First-principles data

We ran PBEsol on ZrHfGeSiO₈ [I4̄] and found that its G_VRH is 98.20 GPa, its Hill-averaged Young's modulus is 258.8 GPa, its elastic tensor component C11 is 422.6 GPa, its elastic tensor component C12 is 191.4 GPa and its elastic tensor component C13 is 147.0 GPa.
In the lab, MoSi2 (I4/mmm) shows a Young's modulus of 407 GPa (ceramic, 5% porosity). In the lab, MoSi2 (tetragonal, I4/mmm) shows a shear modulus of 162.9 GPa (298 K, about 95% dense, 5.966 g/cc). When beta-MoSi₂ [P6₂22] is calculated with BLYP, the G_VRH is 120.6 GPa, the Hill-averaged Young's modulus is 291.7 GPa, the elastic tensor component C11 is 319.4 GPa, the elastic tensor component C12 is 57.07 GPa, the elastic tensor component C13 is 105.2 GPa and the elastic tensor component C33 is 337.9 GPa.
We ran LDA on SiSn [Pmma] and found that its G_VRH is 34.66 GPa, its Hill-averaged Young's modulus is 87.79 GPa, its ν_VRH is 0.267, its empirical-model Hv is 5.233 GPa, its aggregate compressional wave velocity V_P is 4.835 km s⁻¹ and its polycrystalline shear wave velocity is 2.728 km s⁻¹.
We ran MACE-MPA-0 (machine-learned potential) on PbHfO3 [Pm-3m] (on the lattice of PbTiO3) and found that its G_VRH is 110.9 GPa, its Hill-averaged Young's modulus is 294.4 GPa, its elastic tensor component C11 is 543.4 GPa, its elastic tensor component C12 is 155.5 GPa, its elastic tensor component C44 is 74.88 GPa and its ν_VRH is 0.328.
When AgSbAsI [Pmc21] is calculated with PET-OMAD-S (machine-learned potential) (remark: doubtful: it relaxed to a cell whose proportions differ from the given one's by over 8%), the G_VRH is 7.52 GPa, the Hill-averaged Young's modulus is 20.26 GPa, the ν_VRH is 0.346, the aggregate compressional wave velocity V_P is 2.187 km s⁻¹, the polycrystalline shear wave velocity is 1.060 km s⁻¹ and the elastic Debye temperature θ_D is 118.6 K.
When CdZn6Se2Te5 [R3m] is calculated with Stillinger-Weber (force field), the G_VRH is 24.43 GPa, the Hill-averaged Young's modulus is 64.48 GPa, the elastic tensor component C11 is 92.63 GPa, the elastic tensor component C12 is 44.01 GPa, the elastic tensor component C13 is 40.92 GPa and the elastic tensor component C33 is 100.5 GPa.
When SnMgN₂ [P3m1] is calculated with PBE (remark: doubtful), the G_VRH is 56.31 GPa, the Hill-averaged Young's modulus is 144.9 GPa, the elastic tensor component C11 is 203.2 GPa, the elastic tensor component C12 is 86.32 GPa, the elastic tensor component C13 is 62.60 GPa and the elastic tensor component C33 is 191.9 GPa.
We ran r2SCAN on GaIn₂N₃ [P3m1] and found that its G_VRH is 64.04 GPa, its Hill-averaged Young's modulus is 168.5 GPa, its elastic tensor component C11 is 251.3 GPa, its elastic tensor component C12 is 103.0 GPa and its elastic tensor component C13 is 89.05 GPa.
We ran PET-OMat-S (machine-learned potential) on PdFeMg [Imma] and found that its G_VRH is 44.29 GPa, its Hill-averaged Young's modulus is 116.0 GPa, its ν_VRH is 0.310, its aggregate compressional wave velocity V_P is 4.976 km s⁻¹, its polycrystalline shear wave velocity is 2.612 km s⁻¹ and its elastic Debye temperature θ_D is 345.8 K.
When Ni₂RuSi₆ [P3̄m1] is calculated with MACE-MPA-0 (machine-learned potential), the G_VRH is 30.88 GPa, the Hill-averaged Young's modulus is 86.90 GPa, the elastic tensor component C11 is 184.9 GPa, the elastic tensor component C12 is 133.7 GPa, the elastic tensor component C13 is 134.3 GPa and the elastic tensor component C33 is 245.2 GPa.
When ZnSiO₃ [Ibam] (C2/c starting geometry) is calculated with PBE, the G_VRH is 30.01 GPa, the Hill-averaged Young's modulus is 82.82 GPa, the relative energy E_rel (reference: Ibam structure) is 0.030 meV per atom, the ν_VRH is 0.380 and the aggregate compressional wave velocity V_P is 6.885 km s⁻¹.
When AlAs (F-43m) is measured, the shear modulus is 42.4 GPa, the Young's modulus is 116 GPa, the Poisson's ratio is 0.27 and the longitudinal speed of sound is 5.7 km/s (approximate, derived from GaAs/AlAs superlattice line frequencies with elastic model, along growth axis, Raman folded acoustic phonons). When AlAs (sphalerite, F-43m) is measured, the microindentation hardness is 5 GPa (50 g load). When WZ AlAs is calculated with MACE-MPA-0 (machine-learned potential), the G_VRH is 34.47 GPa, the Hill-averaged Young's modulus is 91.18 GPa, the relative energy E_rel (reference: Pa3̄ structure) is -146.9 meV per atom, the ν_VRH is 0.323, the empirical-model Hv is 5.206 GPa and the aggregate compressional wave velocity V_P is 6.046 km s⁻¹.
We ran Stillinger-Weber (force field) on HgCdSSe [R3m] and found that its G_VRH is 28.39 GPa, its Hill-averaged Young's modulus is 73.10 GPa, its elastic tensor component C11 is 97.29 GPa, its elastic tensor component C12 is 37.33 GPa, its elastic tensor component C13 is 35.96 GPa and its elastic tensor component C33 is 103.4 GPa.
When Pt₂GeSi [P2₁/m] is calculated with MACE-MPA-0 (machine-learned potential), the G_VRH is 56.27 GPa, the Hill-averaged Young's modulus is 152.1 GPa, the ν_VRH is 0.352, the aggregate compressional wave velocity V_P is 4.389 km s⁻¹, the polycrystalline shear wave velocity is 2.099 km s⁻¹ and the elastic Debye temperature θ_D is 279.1 K.
When Mn₂SiMoO₇ [Cm] is calculated with MACE-MPA-0 (machine-learned potential), the G_VRH is 42.00 GPa, the Hill-averaged Young's modulus is 110.4 GPa, the ν_VRH is 0.315, the aggregate compressional wave velocity V_P is 6.288 km s⁻¹, the polycrystalline shear wave velocity is 3.271 km s⁻¹ and the elastic Debye temperature θ_D is 459.9 K.
We ran SevenNet-0 (machine-learned potential) on BaHfO2S [P4/mmm] and found that its G_VRH is 70.77 GPa, its Hill-averaged Young's modulus is 181.4 GPa, its elastic tensor component C11 is 267.9 GPa, its elastic tensor component C12 is 128.2 GPa, its elastic tensor component C13 is 61.29 GPa and its elastic tensor component C33 is 228.8 GPa.